Computed values

At the PET-MAD-S 1.6 (machine-learned potential) level, Cd5HgS5Se (P3m1, No. 156) shows an elastic constant C44 of 12.61 GPa, a Poisson's ratio (Hill average) of 0.383, a longitudinal speed of sound in a polycrystal of 3.827 km/s, a transverse speed of sound in a polycrystal of 1.664 km/s and an elastic Debye temperature of 188.8 K.

At the PBEsol level, TiRhBi (F-43m, No. 216) shows an elastic constant C44 of 43.52 GPa, a Poisson's ratio (Hill average) of 0.355, a longitudinal speed of sound in a polycrystal of 4.447 km/s, a transverse speed of sound in a polycrystal of 2.108 km/s and an elastic Debye temperature of 261.1 K.

According to PET-MAD-S 1.6 (machine-learned potential), TlMgRhI6 (P312) has an elastic constant C44 of 6.16 GPa, a Poisson's ratio (Hill average) of 0.300, a longitudinal speed of sound in a polycrystal of 2.057 km/s, a transverse speed of sound in a polycrystal of 1.100 km/s and an elastic Debye temperature of 107.8 K.

At the HISS+SOC level, VPd2Au (P4/mmm, No. 123) shows an elastic constant C44 of 65.49 GPa.